Q: What does HSE06 give for a Be–C defect pair (Be_C–C_i) in diamond (C) (charge -1, spin 1/2, about C1 symmetry, nucleus: C with 3 C at 1.51 to 1.53 Å and 1 Be at 1.65 Å, 2.25 Å from the atom with the most spin) (remark: this charge is never the stable one)?
A: The isotropic HFCC for ¹³C is 56.4 MHz, the b(¹³C) (where A∥ = a + 2b) is 6.91 MHz, the net spin within the atom's Voronoi cell is 0.061 electrons, the s-orbital spin population in the atom's PAW sphere is 0.008 electrons and the p-projected spin magnetization within the atom's PAW sphere is 0.035 electrons.

Q: What does HSE06 give for Cu incorporated on the Si sublattice (CuSi) in 3C-SiC (space group F-43m) (3C polytype, charge -1, spin 1, about C3v symmetry, nucleus: C with 3 Si at 1.84 to 1.86 Å and 1 Cu at 2.02 Å, 2.02 Å from the atom with the most spin, mean of 3 alike)?
A: The isotropic HFCC for ¹³C is 33.2 MHz, the b(¹³C) (where A∥ = a + 2b) is 14.6 MHz, the net spin within the atom's Voronoi cell is 0.321 electrons, the s-orbital spin population in the atom's PAW sphere is 0.015 electrons and the p-projected spin magnetization within the atom's PAW sphere is 0.171 electrons.